DFT-r2SCAN predicts that Zr<sub>2</sub>Sc<sub>2</sub>N<sub>3</sub> (space group C2/m) has a density of 5.51 g/cm³, an energy above competing phases of 77 meV/atom, a cohesive energy of 6.60 eV/atom and a states at Fermi level of 0.33 per eV per atom.
DFT-r2SCAN gives HoTiGe (space group P4/nmm) a density of 7.63 g/cm³ and a states at Fermi level of 0.38 per eV per atom.
r2SCAN+rVV10 gives Zn<sub>3</sub>TeS<sub>2</sub> (space group Cc) a density of 4.88 g/cm³, an energy above competing phases of 40 meV/atom and a cohesive energy of 3.07 eV/atom.
DFT-r2SCAN gives B2 ScPt (space group Pm-3m) a density of 11.25 g/cm³, an energy above competing phases of 15 meV/atom, a cohesive energy of 6.16 eV/atom and a states at Fermi level of 0.54 per eV per atom.
r2SCAN+U predicts that perovskite ytterbium manganite has a density of 8.37 g/cm³, an energy above competing phases of 25 meV/atom and a states at Fermi level of 0.65 per eV per atom.
DFT-r2SCAN predicts that VCaNaO<sub>4</sub> (space group Cmcm) has a density of 3.05 g/cm³, an energy above competing phases of 13 meV/atom and a cohesive energy of 5.59 eV/atom.
DFT-r2SCAN predicts that AlNi<sub>4</sub> (space group I4/m) has a density of 7.96 g/cm³, an energy above competing phases of 49 meV/atom, a cohesive energy of 4.73 eV/atom and a states at Fermi level of 0.87 per eV per atom.
DFT-r2SCAN gives CdAg<sub>2</sub>SiTe<sub>3</sub>S (space group Cm) a density of 5.53 g/cm³, an energy above competing phases of 60 meV/atom and a cohesive energy of 2.94 eV/atom.